First-principles data

Task: estimate the HSE06 result for hafnium tin oxide (Hf3SnO8) in P2, monoclinic.
Answer: net moment 0.00 μB/atom

Q: What does r2SCAN give for a (2-1-11) slab of murchisite (Cr5S6) in P-31c, trigonal?
A: The surface energy is 0.75 J/m2.

Task: estimate the r²SCAN+rVV10 result for a (11-26) slab of NaAsTe2 in R-3m, rhombohedral.
Answer: surface energy 0.36 J/m2

Task: estimate the r2SCAN result for strontium dysprosium oxide (SrDy2O4) in Pnma, orthorhombic.
Answer: density 7.75 g/cm³ and energy above competing phases -10 meV/atom

Q: What does r2SCAN give for Pt2MnSi in Pmmm?
A: The density is 13.49 g/cm³, the energy above competing phases is 204 meV/atom, the cohesive energy is 5.34 eV/atom and the states at Fermi level is 0.38 per eV per atom.

Q: What does HSE06 give for magnesium mercury selenide (Mg3Hg2Se5) in I-4m2, tetragonal?
A: The calculated least direct gap is 1.45 eV.

Q: What does r²SCAN+D4 give for SiSe in Cmc21, orthorhombic?
A: The static permittivity is 10.4.

Q: What does r²SCAN+rVV10 give for orthorhombic BiVO4?
A: The net moment is 0.00 μB/atom.

Q: What does r2SCAN give for the (321) surface of Sc4OsPt3 in Im-3m?
A: The surface energy is 1.72 J/m2.

Q: What does r2SCAN give for LaIrIn2 intermetallic in Pbcm, orthorhombic?
A: The volume is 23.4 Å³/atom.

Q: What does r²SCAN+rVV10 give for a (1 0 1) slab of Ba4Ge2Te5Se3 in P1, triclinic?
A: The surface energy is 0.37 J/m2.

Q: What does r²SCAN+U give for calcium chromium oxide (CaCrO3) in Pnma, orthorhombic?
A: The bulk modulus is 194 GPa.
Experiment gives it a bulk modulus of 189 GPa (perovskite, 298 K, high-pressure x-ray diffraction).